Simulation summary

compound  space group  system  method  remark  result
ordered Ga0.25Sc0.25In0.5N  No. 166  -  r²SCAN  -  direction-averaged hole mass mh (harmonic mean) 0.467 m_0
antifluorite lithium selenide  No. 225  uniaxial [001] strain of +1.6%, laterally clamped  r²SCAN  -  direction-averaged hole mass mh (harmonic mean) 0.624 m_0; strain energy per atom 0.950 meV atom⁻¹; uniaxial tensile stress (negative in compression) 1.109 GPa
antifluorite sodium telluride  -  (001) in-plane biaxial strain of -2.4%, no out-of-plane cell relaxation  GLLB-SC  -  direction-averaged hole mass mh (harmonic mean) 0.818 m_0
Al2N4ScY  No. 99  -  r²SCAN  -  direction-averaged hole mass mh (harmonic mean) 0.391 m_0
wurtzite AlN  P63mc  +3% uniaxial strain along [1-100], other dimensions held  GGA-PBEsol  -  direction-averaged hole mass mh (harmonic mean) 0.656 m_0; strain energy per atom 10.70 meV atom⁻¹; uniaxial tensile stress (negative in compression) 10.94 GPa
barium tritelluride  No. 113  -  GGA-PBEsol  doubtful: the cells may differ in a second way, such as a distortion that only some of them made, so their differences needn't come from the stated change  direction-averaged hole mass mh (harmonic mean) 0.441 m_0
zinc blende boron nitride  -  -  GLLB-SC  -  direction-averaged hole mass mh (harmonic mean) 0.401 m_0
zinc blende boron phosphide  -  -  LDA+SOC  -  direction-averaged hole mass mh (harmonic mean) 0.282 m_0